β-BaVSi₂O₇
functional: the RPA on the spins' coupling (on r2SCAN+U's orbitals)
remark: too small to rank the orders
RPA energy gain of ferromagnetic over antiparallel alignment: -1 meV per magnetic atom

zirconium nitride fluoride (ZrNF) in P2₁/c
functional: diffusion Monte Carlo on cohesion (with LDA's fixed nodes)
atomisation energy per atom calculated with diffusion QMC: 6.732 eV/atom

ordered AgGaTe₀.₅S₁.₅ in C2, (001) facet
functional: r2SCAN+rVV10
specific surface energy: 0.49 J/m²

Hf4C3Sb in P63/mmc
functional: r2SCAN
modulus of rigidity: 112 GPa
Young's modulus of elasticity: 281 GPa

ordered CuAlTe₁.₅S₀.₅ in C2
functional: r2SCAN+rVV10
cell volume per atom: 24.5 Å3/atom

CrVW₂O₈ in C2/m
functional: r2SCAN+U
crystallographic density Dx: 7.67 g cm⁻³
E_compound − E_competing phases: -2 meV per atom

MgSb₂Te₄ in R-3m
functional: HSE06
computed direct gap Eg^dir: 0.77 eV

Ta₄N₅ in I4/m
functional: r2SCAN
compression modulus: 313 GPa

CeNiC₂ in Amm2, double counting: fixed, bands: r2scan, kelvin: 600
functional: r2SCAN+DMFT at 600 K with a fixed double counting and no 4f levels on trivalent Ce, paramagnetic
DMFT-calculated electronic gap of the paramagnet: 0.0 eV
DMFT mass renormalization: 1.06
electronic specific heat coefficient γ per formula unit from dynamical mean-field theory: 4.4 mJ/(mol K²)
local magnetic moment at long times in dynamical mean-field theory: 0.04 μ_B
DMFT instantaneous local magnetic moment: 1.04 μ_B

orthorhombic dinickel germanide
functional: G0W0 from HSE06 with spin-orbit coupling
E_inv (G0W0, negative for inverted bands): -1.64 eV
G₀W₀ margin of the topological class: 0.85 eV

Ti3WN4 in P4mm, no spin
functional: r2SCAN
crystallographic density Dx: 8.27 g cm⁻³
cohesive energy of the solid: 6.60 eV/atom
DOS at EF: 0.42 per eV per atom

K₂NaCl₃ in P-3m1
functional: r2SCAN+rVV10
net magnetic moment μ: 0.00 μB/atom